ordered GaP₀.₈Sb₀.₂ (No. 8), (010) face, 7.9 Å film by DFT-r2SCAN -> IP 5.37 eV
ScGaO₃ (No. 15), (001) face, 10.6 Å film by DFT-PBEsol -> IP 6.39 eV
CsRbOsO₄ (No. 82), (100) face, 16.6 Å film by DFT-PBEsol -> IP 4.47 eV
NbO2I, Br substituting for I in a sheet, 25% Br by MGGAC (remark: doubtful) -> IP 6.63 eV
PbTe₂ (No. 58), (001) face, 11.8 Å film by DFT-PBEsol -> IP 4.31 eV
WSTe, sheet by DFT-PBEsol (remark: doubtful) -> IP 5.78 eV
Al4P2AsSb (P3m1), (11-20) surface, 8.0 Å film by DFT-HSE06 -> IP 5.60 eV
Pb₂O₃ (No. 148), (112̄0) face, 5.8 Å film by DFT-PBEsol -> IP 5.65 eV
In₃Al₂N₂P₃ (No. 160), (112̄0) face, 7.6 Å film by DFT-PBEsol -> IP 5.45 eV
Sr₂AuBi, (110) slab, about 8 Å thick, with Sb for the outermost Bi by DFT-HSE06 -> IP 3.13 eV
Tl₂Cu₂HfSe₄ (No. 12), (010) face, 3.8 Å film by DFT-r2SCAN -> IP 5.34 eV
Cd₂ZnTe₃ (No. 9), (010) face, 13.5 Å film by DFT-PBEsol -> IP 5.23 eV
1T-Li₂NiO₂, (0001) face, 4.9 Å film by HSE12s -> IP 4.39 eV
PbGe2F6 (C2/m), (010) surface, 13.9 Å film by DFT-HSE06 -> IP 6.43 eV
AcLaS₄, (010) slab, about 8 Å thick (on the ordered crystal's own axes), with Y for the outermost Ac by DFT-HSE06 -> IP 5.17 eV
ZrSSe (No. 10), ultrathin sheet, 3 layers by vdW-DF -> IP 5.92 eV
WMoS3Se (Cm), sheet, 1 layer by HSE06+D3(BJ) (remark: doubtful) -> IP 6.28 eV
Hf3BSe3 (P21/m), (010) surface, 3.6 Å film by DFT-r2SCAN -> IP 4.18 eV
PbSnSSe (No. 160), (112̄0) face, 6.3 Å film by DFT-HSE06 (remark: doubtful: the cells may differ in a second way, such as a distortion that only some of them made, so their differences needn't come from the stated change) -> IP 4.61 eV
Cu₂ZrS₃, ultrathin sheet by DFT-r2SCAN -> IP 5.45 eV
Mg2Cd3STe4 (Imm2), (100) surface, 6.7 Å film by DFT-r2SCAN -> IP 5.83 eV
Pb₃CdSeTe₃ (No. 8), (010) face, 8.8 Å film by HISS -> IP 5.46 eV
Cs₂RbAsF₆ (No. 225), (110) face, 13.3 Å film by r2SCAN-L -> IP 5.10 eV
CdO (No. 194), (0001) face, 4.7 Å film by r2SCAN+rVV10 -> IP 5.55 eV